Calculated properties

Compound; Case; Method; Remark; Result
reaction Al(N(CH3)2)(Me-amd)* → Al(N(CH3)2)* + Me-amd* on Al/Cu-terminated θ-CuAl2(101); Me-amd: N,N'-dimethylacetamidinate; rev-vdW-DF2; the saddle has no imaginary mode on a rigid slab; "Al-N bond length in the transition state (breaking bond) 2.31 Å; transition-state net Bader charge of the adsorbate -0.80 e; zero-point vibrational energy correction to the forward reaction barrier -0.01 eV"
reaction Al(N(CH3)2)2(acac)* → Al(N(CH3)2)(acac)* + N(CH3)2* on Al/Cu-terminated η2-CuAl(001) (axes b < c < a); acac: acetylacetonate; rev-vdW-DF2; -; "Al-N bond length in the transition state (breaking bond) 2.63 Å; transition-state imaginary-mode wavenumber with immobile slab atoms, sign dropped 61 cm-1; transition-state net Bader charge of the adsorbate -1.80 e; zero-point vibrational energy correction to the forward reaction barrier -0.06 eV"